When ZrTiIr2Co2Zn2 (P-4m2, no. 115) is calculated with HISS, the D(E) averaged from about 0.4 eV below to about 0.4 eV above E_F is 0.088 states/eV per atom.

When a neutral Ge vacancy (site 3 of 6) in SnGe3 (R3m) (32-atom cell) is calculated with r2SCAN+SOC, the D(E) averaged from about 0.4 eV below to about 0.4 eV above E_F is 0.135 states/eV per atom.

When a Na atom occupying a Nb lattice site (Na_Nb) in NbW2 (Fd-3m, no. 227) (site fraction 1/8) is calculated with WC, the D(E) averaged from about 0.4 eV below to about 0.4 eV above E_F is 0.728 states/eV per atom.

We ran DFT-PBEsol on VNi3Se4 (P-43m, no. 215) and found that its D(E) averaged from about 0.4 eV below to about 0.4 eV above E_F is 0.861 states/eV per atom.

We ran mBEEF on a Mg atom occupying a Hf lattice site (Mg_Hf) (13-fold site) in Hf3Te2 (I4/mmm, no. 139) (site fraction 1/15) and found that its D(E) averaged from about 0.4 eV below to about 0.4 eV above E_F is 0.538 states/eV per atom.

When a W atom occupying a Ti lattice site (W_Ti) in TiNb6Ga (Amm2, no. 38) (site fraction 1/4) is calculated with DFT-r2SCAN, the D(E) averaged from about 0.4 eV below to about 0.4 eV above E_F is 0.971 states/eV per atom.

When Pd7ZnSb2As2 (I4/mmm) is calculated with DFT-HSE06, the D(E) averaged from about 0.4 eV below to about 0.4 eV above E_F is 0.337 states/eV per atom.

When PtAs (P-3m1, no. 164) is calculated with DFT-PBEsol, the D(E) averaged from about 0.4 eV below to about 0.4 eV above E_F is 0.399 states/eV per atom.